Q: What does DFT (LDA) give for an α-In2Se3-type single layer of AlGaSe2Te whose five atomic planes run Se, Al, Te, Ga, Se from the bottom up (reversed state with the fourfold cation uppermost, in-plane lattice held at the polar value, polar state having the fourfold cation beneath) (remark: not checked against measurements; the gap closes away from the polar form, so it's sensitive to the k-mesh; the polar form is unstable)?
A: The energy relative to the polar form is -367.20 meV per 5-atom cell.

Q: What does optB88-vdW//rev-vdW-DF2 give for SiH3CH3* → CH3* + SiH3* on acac-precovered (2.6 nm⁻²) Co/Si-terminated CoSi(100) (1.56 nm² cell, acac: acetylacetonate) (remark: not checked against measurements)?
A: The energy of reaction with all species adsorbed separately is 0.80 eV.

Q: What does DFT (r2SCAN) give for an O atom (bonded to 1 Ga and 2 Zn; 4.00 Å from the defect) at interstitial H (charge -1; as H on metal; nearest metals Zn at 1.6 Å, Zn at 1.7 Å, Zn at 2.0 Å, Zn at 2.7 Å and Zn at 3.4 Å) in amorphous Ga-Zn mixed oxide with a molar Ga-to-Zn ratio of 1:2 (remark: not checked against measurements; a learned potential made the glass; usually not the lowest form at this charge; without the cell's charged background, about 0.2 eV higher per unit of positive charge; with the core hole its sign may differ)?
A: The O 1s XPS binding energy shift (initial-state approximation) referenced to the mean of all O sites in the defect-free film is -0.62 eV and the initial-state contribution to the O 1s binding energy shift, referenced to the same atom with no defect present is -0.06 eV.

Task: estimate the DD-PBE0 on HSE06 geometries result for the vacancy-calcium pair (V_O–Ca_Hf) in monoclinic HfO2 (charge -1, spin 1/2, on the O site with 3 Hf at a mean 2.08 Å, about C1 symmetry, nucleus: O with 4 Hf at 2.08 to 2.25 Å, 4.92 Å from the atom with the most spin).
Answer: isotropic part of the ¹⁷O hyperfine tensor -7.88 MHz, axial component of the ¹⁷O hyperfine tensor, (A∥ − A_iso)/2 -1.33 MHz and net spin within the atom's Voronoi cell 0.010 electrons

Q: What does hybrid DFT (HSE06) give for substitutional niobium on the gallium site (Nb_Ga) in GaAl3P4 in P-43m (ordered phase of the alloy)?
A: The ZPL of the conduction-band-to-defect transition (initial charge state +1) is 1.40 eV, the Franck–Condon shift for electron capture at charge +1 is 0.16 eV, the average phonon energy for electron capture in charge state +1 is 46 meV, the lower bound on the electron–phonon coupling strength (Huang–Rhys S) for electron capture at defect charge +1 is 3.4, the classical barrier height E_b for radiationless electron capture at defect charge +1 is 2.44 eV and the free-to-bound emission peak (radiative electron capture, initial q = +1) is 1.24 eV.

Task: estimate the binary-encounter-Bethe (BEB) theory on G0W0 levels//ωB97X-D3(BJ) result for gaseous BH3(py) (name: trihydrido(pyridine)boron) (remark: this method missed its lab check).
Answer: σ_max (total electron-impact ionization) 16.2 Å²

Q: What does DFT (r2SCAN) give for an In atom (bonded to 6 O; 3.95 Å from the defect) at an O vacancy holding two H (charge 0; as two H on metals; the missing O was bonded to 2 In and 1 Ga; nearest metals In at 1.8 Å, In at 2.1 Å, Ga at 2.9 Å, In at 3.2 Å and In at 3.5 Å) in amorphous In-Ga-Zn oxide (In:Ga:Zn = 10:1:1) (remark: such values missed their lab check, which had only other elements; a learned potential made the glass)?
A: The nuclear quadrupole interaction constant C_Q(¹¹⁵In) is -166 MHz and the EFG tensor asymmetry is 0.43.

Task: estimate the HSE06+D3(BJ) result for an S vacancy near the interface of amorphous HfO2 on single-layer WS2 (1.5 Å into the monolayer WS2 from interface 2, total charge +1, reaction: H in the S vacancy → the vacancy + H on a nearby anion) (remark: one path at one site in one model; not checked against measurements).
Answer: E_TS − E_IS 1.89 eV